Simulation summary

Within r2SCAN, manganese arsenide (MnAs) in P3m1 is found to have an energy of formation of -0.35 eV/atom. When MnAs (P63/mmc) is measured, the formation enthalpy is -56.9 kJ/mol, or -0.295 eV/atom (298.15 K).
MnFe4Co5 in C2/m was studied in r2SCAN, where its energy of formation equals -0.23 eV/atom.
Co2Ba2O5 in P4/mmm was studied in r2SCAN, where its energy of formation equals -1.97 eV/atom.
Within r2SCAN, Mn6CrO7 in I-4m2 is found to have an energy of formation of -1.85 eV/atom.
Li2HfO3 in C2/c was studied in r2SCAN, where its energy of formation equals -3.01 eV/atom. Experimentally, it has a formation enthalpy of -1774 kJ/mol (monoclinic, 298 K).
Within r2SCAN, rock-salt lithium fluoride is found to have an energy of formation of -3.17 eV/atom. Experiment gives it a formation enthalpy of -146 kcal/mol, or -3.17 eV/atom (rock salt).
Within BEEF-vdW, Cr2NdAsO in I41/amd is found to have an energy of formation of -1.31 eV/atom.
FeRbF3 in Cmmm was studied in r²SCAN+U, where its energy of formation equals -2.78 eV/atom.
Within r2SCAN, SrKAs in P4/nmm is found to have an energy of formation of -0.96 eV/atom.
BeRh3CoMn in P4/nmm was studied in r2SCAN, where its energy of formation equals -0.32 eV/atom.
Within r2SCAN, TlRu2Mn4Te2 in I4/mmm is found to have an energy of formation of -0.27 eV/atom.
PtFe6MnN2 in P4/mmm was studied in r2SCAN, where its energy of formation equals -0.20 eV/atom.
Co2KS2 in I4/mmm was studied in r2SCAN, where its energy of formation equals -0.74 eV/atom.
Within r2SCAN, Fe2CsAsSe in I4mm is found to have an energy of formation of -0.56 eV/atom.
Within r2SCAN, minrecordite (CaZnC2O6) is found to have an energy of formation of -2.00 eV/atom.
Ni5Ta3Si in P63/mcm was studied in r2SCAN, where its energy of formation equals -0.41 eV/atom.
Sc2N in R-3m was studied in r2SCAN, where its energy of formation equals -1.42 eV/atom.
Within r2SCAN, MnMgSi in P4/nmm is found to have an energy of formation of -0.25 eV/atom.
Within r2SCAN, Heusler Pd2MnAl in Fm-3m is found to have an energy of formation of -0.72 eV/atom.
Within r2SCAN, PrMnSiH in P4/nmm is found to have an energy of formation of -0.68 eV/atom.
Fe4Pb2Ba3O11 in I4/mmm was studied in r2SCAN, where its energy of formation equals -2.03 eV/atom.
Within r2SCAN, L10 PdMn in P4/mmm is found to have an energy of formation of -0.55 eV/atom.
Li2MgF4 in Imma was studied in r2SCAN, where its energy of formation equals -3.43 eV/atom.
Within r2SCAN, RbCoO2 in I-42d is found to have an energy of formation of -1.43 eV/atom.